First-principles data

[r²SCAN+U] LiMnO2 (space group I41/a): maximum altermagnetic spin splitting = 0.49 eV, average AM spin splitting = 0.157 eV, altermagnetic (AM) stabilisation energy ΔE = min(E_non-AM) − min(EAM) = 3.8 meV per magnetic atom
[r²SCAN] double perovskite Sr2TmRuO6: maximum altermagnetic spin splitting = 0.09 eV, average AM spin splitting = 0.012 eV, altermagnetic (AM) stabilisation energy ΔE = min(E_non-AM) − min(EAM) = 0.3 meV per magnetic atom